dissociation of H from adsorbed BH2OC(CF3)(CHC(CF3)(O)), leaving BHOC(CF3)(CHC(CF3)(O))* with H* also adsorbed, at Cu(111) by rev-vdW-DF2 (remark: this method missed its lab check) => barrier height from the adsorbed reactant to the transition state 0.34 eV, transition-state energy relative to the gas-phase reactant 0.13 eV
perovskite SrTiO3/LaAlO3 (111) superlattice, alternating layers 2 and 2 cation planes thick, no external stress, P1 structure, pseudocubic setting with a ≤ b ≤ c by PBEsol (remark: not checked against measurements; functionals give different space groups; omits the quantum motion that keeps real SrTiO3 non-polar) => polar displacement parallel to a averaged over titanium sites 0.033 angstrom, mean Ti polar displacement along the b axis 0.033 angstrom, mean Ti polar displacement ⟨uc⟩ 0.033 angstrom
gallium zinc oxide (amorphous, 5 Ga per 1 Zn), O atom (neighbours Ga at 1.84 Å (which has 5 O), Ga at 1.85 Å (3 O), Zn at 2.04 Å (5 O); 3.39 Å from the defect) at an O vacancy holding two H (charge +1; as H2; the missing O was bonded to 3 Ga; nearest metals Ga at 1.7 Å, Ga at 2.6 Å, Ga at 2.8 Å, Ga at 2.9 Å and Ga at 3.4 Å) by HSE06 on r²SCAN geometries (remark: not checked against measurements; a learned potential made the glass; this form is never the stable one in HSE06) => oxygen-17 isotropic hyperfine coupling (HFC) -63.9 MHz, principal ¹⁷O hyperfine coupling constant of smallest magnitude -50.7 MHz, ¹⁷O hyperfine coupling Ayy (intermediate-magnitude principal value) -51.4 MHz, ¹⁷O hyperfine principal value (largest in magnitude) -89.4 MHz
otherwise H-covered Si(001)-2×1, reaction SiH2Cl2(g) → SiH2Cl* + Cl* (dissociative adsorption; SiH2Cl goes to the Ge atom and Cl to the Si atom) at the two atoms of one dimer (bare Si and bare Ge), 2.36 nm² cell by ωB97M-V//r²SCAN+rVV10 (remark: not checked against measurements) => adsorption energy before reaction (negative if bound) -0.58 eV, reaction energy from separated reactants to product -2.22 eV
an O vacancy near the interface of amorphous SiO2 on amorphous InGaZnO4 (model 2), 4.4 Å into the amorphous SiO2 from interface 1, at a site bonded to 2 Si by HSE06 (remark: one site in one model; a nearby site is lower; a lower state of another sort isn't counted; not converged with the cell's size; this method missed its lab check) => trap energy ET − EV for the +2/0 transition, with respect to the a-InGaZnO4 valence band 1.91 eV, trap level (+2/0) below EC of a-InGaZnO4 0.71 eV, trap energy ET − EV for the +2/0 transition, with respect to the a-SiO2 valence band 3.15 eV, trap level (+2/0) below EC of a-SiO2 4.32 eV
chlorine incorporated in place of oxygen in an amorphous oxide of In, Ga and Zn in the atomic ratio 3:1:1, where the host O had one 1.83 Å bond to Ga and two bonds to In of 2.07 and 2.20 Å by HSE06 (relaxed in HSE06) (remark: a learned potential made the glass; not checked against measurements; one site in one model; includes a lasting rearrangement of the glass) => (+/-) thermodynamic transition level below the conduction band edge -0.89 eV
gas-phase EI fragmentation pathway BiH3 + e⁻ → BiH2 + H⁺ + 2e⁻ by CCSD(T)//ωB97X-D3(BJ) (remark: not checked against measurements) => 0 K thermochemical threshold energy 16.05 eV
aqueous half-reaction [VCl(H2O)5]²⁺ + e⁻ ⇌ [VCl(H2O)5]⁺ by ωB97M-V/C-PCM//B3LYP-D4 with no outer waters and a literature proton hydration energy (remark: the same calculation in ωB97M-V/SMD missed its lab check) => E°_red (vs. SHE) 0.90 V
diffusion of the Si self-interstitial along the coincidence interface of C54 TiSi2(001) with Si-terminated 3C-SiC(111), 3:7 commensurate surface cells, twist angle 10.7°, in-plane strains of 1.6% and 1% in SiC, axes chosen so that a < b < c by RPBE (remark: the same calculation in r2SCAN missed its lab check; an idealized interface; may depend on the cell's width) => migration activation energy Ea,m parallel to [110] 0.91 eV, in-plane hopping barrier perpendicular to [110] 0.91 eV, lowest activation energy for migration along the boundary minus that in the bulk 0.83 eV, migration barrier in the easiest direction minus the bulk's, plus the segregation energy 0.04 eV
the aqueous cleavage of the Si-N bond of Si(OSiH3)2(NH2)-NHSiH3 (a cluster model of silicon oxynitride) by HF2⁻, 3 further explicit waters, etchant at 1 mol/L, associative path by ωB97M-V/SMD//B3LYP-D4 (remark: this method missed its lab check) => electronic energy ΔE of the prereaction complex referenced to the free reactants -36.0 kJ mol⁻¹, TS1 electronic energy relative to the free reactants (Si-F bond forms) -36.5 kJ mol⁻¹, relative electronic energy of the first intermediate (adduct, separated reactants = 0) -114.1 kJ mol⁻¹, E_elec of the Si–F bond-forming transition state TS2 relative to the sum of the isolated reactant energies -67.8 kJ mol⁻¹, ΔE_elec of INT2 (adduct) vs. separated reactants -113.1 kJ mol⁻¹, electronic energy of TS3 (H transfer) relative to the separated reactants -79.8 kJ mol⁻¹
amorphous InGaZnO4 of low density (5.53 g/cm³), Zn atom (neighbours O at 1.93, 1.99 and 2.04 Å; H at 1.76 Å; nearest metal Zn at 3.02 Å; 1.76 Å from the defect) at an O vacancy holding two H (charge +2; as one H on metal and a hydroxyl; the missing O was bonded to 1 In, 1 Ga and 1 Zn; nearest metals Zn at 1.9 Å, In at 2.1 Å, Ga at 2.7 Å, Zn at 3.4 Å and Zn at 3.4 Å) by r2SCAN (remark: not checked against measurements; a learned potential made the glass; without the cell's charged background, about 0.2 eV higher per unit of positive charge; with the core hole its sign may differ) => Zn 1s BE shift (initial state only) vs. mean Zn BE of the defect-free film 0.95 eV, initial-state chemical shift of the Zn 1s XPS binding energy from the same atom's defect-free value 0.67 eV
(010) YF3 surface, reaction YH3* → Y vacancy + YH3(g) at a top Y atom (originally bonded to 8 F), surface unit cell of 1.66 nm² by RPBE//r²SCAN+rVV10 (remark: not checked against measurements) => energy cost of releasing the etch product from the surface into the gas phase 4.47 eV
Cl on O's site in amorphous In-Ga-Zn oxide (In:Ga:Zn = 2:3:1), at an O site originally bonded to Ga at 1.83 Å, In at 2.01 Å, In at 2.33 Å by DD-PBE0 (remark: a learned potential made the glass; not checked against measurements; one site in one model) => O vacancy filling energy relative to ½Cl2 (q = 0 empty, q = +1 filled, EF at the CBM, negative if exothermic) 0.10 eV, O vacancy filling energy relative to ½Cl2 (q = +2 empty, q = +1 filled, EF at the CBM, negative if exothermic) -2.63 eV
monoclinic HfO2 (space group P21/c), C on O's site, on the O site with 3 Hf neighbours at a mean 2.08 Å, net spin 0 μB at charge +4 and 1 μB at charge +3, in a metastable form at charge +3 by r²SCAN + one-dimensional multiphonon theory with HSE06 coupling (remark: it has rearranged away from the named sites; other routes probably dominate; depends on where the coupling is taken; such values missed their lab check badly, and real capture can be far faster) => direct multiphonon-emission cross section for conduction-band electron capture at 300 K, q = +4 7.8e-20 cm²
the gas-phase dissociative ionization e⁻ + GaMe2(dmp) → GaMe2 + dmp⁺ (rearranged) + 2 e⁻, dmp: 3-dimethylaminopropyl by r²SCAN-D4//ωB97X-D3(BJ) (remark: not checked against measurements) => 0 K thermochemical threshold energy 8.70 eV
the reaction CH2C(OH)CHCO* → CH2C(O)CHCO* + H* on Ni(111) by rev-vdW-DF2 (remark: not checked against measurements) => energy of reaction with all species adsorbed separately -0.33 eV
adsorbed Al(C2H5)3 on NiAl(110) (mixed Al/Ni termination, CO precoverage 6.4 nm⁻²), 0.94 nm² surface supercell by optB88-vdW//rev-vdW-DF2 (remark: the same calculation in rev-vdW-DF2 missed its lab check on clean surfaces; it binds differently on the clean surface) => adsorption energy penalty vs. the clean surface (positive = weaker binding) 0.25 eV
MoO2Br2(a) → MoO2Br(a) + Br(a) on the Mo(110) surface with a preadsorbed oxygen density of 10.7 atoms/nm², 1.12 nm² surface supercell by rev-vdW-DF2 (remark: this method missed its lab check on clean surfaces' barriers; the layer has a lower arrangement that the search missed; the barrier may be too high, as the path starts above the reactants' lowest state; the layer rearranges into a higher form than its reference, and a lower one may exist) => transition-state energy relative to the gas-phase reactant -2.28 eV, transition-state energy relative to that on the clean surface, both referenced to the gas phase 2.89 eV
wurtzite GaN doped with 25% Sc on the cation sites, unstressed, disorder represented by a single Ga36Sc12N48 quasirandom cell by r²SCAN+rVV10 => a-axis length 3.267 angstrom, unit-cell parameter c 5.192 angstrom
unsupported 6-cation-layer (010) slab cleaved from ferroelectric o-Hf0.5Zr0.5O2 (Pca21), P ∥ c, alternating Hf/Zr planes, 1 HF(ads)/27 Å² on each face by r²SCAN on r²SCAN+rVV10 geometries (remark: not checked against measurements; sensitive to the arrangement of H) => abs(E_vac(top face) − E_vac(bottom face)) 0.00 eV
rhombohedral barium titanate (space group R3m), interstitial Al atom (Al_i) by HSE06 (remark: a lower state may be missing; this method missed its lab check on levels) => FWHM at 300 K of the luminescence from hole capture by a centre of charge +2 0.74 eV
an isolated pair of neutral Co and Cs atoms, lowest electronic state found, head-on collision, by centre-of-mass energy by scalar-relativistic MP2 (remark: not checked against measurements) => minimum approach distance at an energy of 100 eV 1.083 angstrom, minimum approach distance at an energy of 300 eV 0.864 angstrom, minimum approach distance at an energy of 1000 eV 0.629 angstrom, minimum approach distance at an energy of 3000 eV 0.452 angstrom
Ge3≡Ge• dangling bond near the GeO2/Ge(111) interface, at a depth of 1.0 Å in the Ge from interface 1 by r2SCAN (remark: one site in one model; the same calculation in HSE06 failed its lab check on Si and SiC) => spacing of the (q/q−1) and (q+1/q) charge transition levels, U_eff = ε(q/q−1) − ε(q+1/q), at q = 0 0.36 eV
CoCl2(10-14) with one added CoCl2 unit, added Co atom (originally bonded to 4 Cl) carrying 1 CO, 1.49 nm² cell by r²SCAN+rVV10 => atoms-in-molecules (AIM) Bader charge of Co 1.16 e, sum of the Bader charges of the ligands -0.06 e, outward relaxation of the Co atom 0.64 angstrom, shortest Co–surface bond length 2.20 angstrom, number of remaining Co–surface bonds 3
AlBr2Cl adsorbed on Al-terminated γ-TiAl(110) by RPBE//rev-vdW-DF2 (remark: the same calculation in rev-vdW-DF2 missed its lab check on binding energies) => Gibbs adsorption energy within the harmonic approximation at 200 °C and 10 Pa 0.09 eV, Gibbs adsorption energy within the harmonic approximation at 300 °C and 10 Pa 0.35 eV, Gibbs adsorption energy within the harmonic approximation at 400 °C and 10 Pa 0.61 eV
clean Ru(0001) surface, C atom (bonded to 2 H and 2 C; one of 2 alike) of intact adsorbed BuNH2, surface coverage 0.99 nm⁻² by r²SCAN ΔSCF on r²SCAN+rVV10 geometries (remark: not checked against measurements) => core-level C 1s binding-energy shift (relative to C bonded to 2 H and 2 C in gaseous BuNH2, 1.52 and 1.52 Å from its heavy neighbours, after adding the adsorbate-free surface's work function) -0.71 eV, initial-state part of the C 1s shift (relative to C bonded to 2 H and 2 C in gaseous BuNH2, 1.52 and 1.52 Å from its heavy neighbours, after adding the adsorbate-free surface's work function) 1.50 eV, final-state (screening) part of the C 1s shift (relative to C bonded to 2 H and 2 C in gaseous BuNH2, 1.52 and 1.52 Å from its heavy neighbours, after adding the adsorbate-free surface's work function) -2.21 eV
free-standing ZrO2 slab (parent phase: monoclinic P21/c, orientation: (-111), cation layers: 5), with 2 adsorbed H2O per face in a 44 Å² surface unit cell by one-shot HSE06 on r²SCAN+rVV10 orbitals and geometries (remark: not checked against measurements; sensitive to the arrangement of H; the k-mesh can miss a band edge) => mean electron affinity χ of the two faces, referenced to the bulk conduction band minimum 2.04 eV
BaGaGe (space group P63/mmc), r2SCAN structure by LAK => ⟨vF⟩ 4.88 ×10⁵ m/s
SiH2F2* → SiH2F* + F* on the Si-terminated (10-11) surface of hexagonal MoSi2 by harmonic transition-state theory on RPBE//rev-vdW-DF2 => log10 k_fwd (s⁻¹) at 200 °C 0.3, log10 k_fwd (s⁻¹) at 300 °C 2.2, log10 k_fwd (s⁻¹) at 400 °C 3.5, log10 of the probability of reaction per surface impingement from the gas at 300 °C -13.8
P-doped Janus 2H-WSSe monolayer, P on the S sublattice, free-standing by HSE06 (remark: such values missed their lab check) => (0/-) thermodynamic transition level above the valence band edge 0.76 eV, (0/-) thermodynamic transition level below the conduction band edge 1.48 eV, (0/-1) transition level referenced to vacuum -5.05 eV
CHF3 adsorbed at the bare (110) facet of RuAl, associative (non-dissociative) adsorption at 1.00 nm⁻² by vdW-DF2 (remark: the same calculation in r2SCAN+rVV10 missed its lab check) => electronic adsorption energy ΔE_ads, exothermic negative -0.19 eV
the reaction CHCHCC* → C2H2* + C2* on Al/Ir-terminated IrAl(110) by harmonic transition-state theory on r²SCAN+rVV10//rev-vdW-DF2 (remark: the same calculation in rev-vdW-DF2 missed its lab check on barriers) => log10 k_fwd (s⁻¹) at 200 °C -1.5, log10 k_fwd (s⁻¹) at 300 °C 1.0, log10 k_fwd (s⁻¹) at 400 °C 2.7, log10 of the backward rate constant in site⁻¹ s⁻¹ at 300 °C and unit coverages -2.3